Compound, Symmetry, Case, Method, Specific surface energy [J m-2]
Ag2AsS3, Imm2, "(010)-oriented surface, slab thickness = 5.7 Å", PET-OMAD-S (machine-learned potential), 0.2
Nb2S, C2/m, "(100)-oriented surface, slab thickness = 20.4 Å", PET-OMat-S (machine-learned potential), 0.9
CsTiSeS2, P-1, "(100) surface, 5.4 Å film", r²SCAN, 0.2
MgCd2SSe2, Imm2, "(010) surface, 12.6 Å film", PET-MAD-S 1.6 (machine-learned potential), 0.4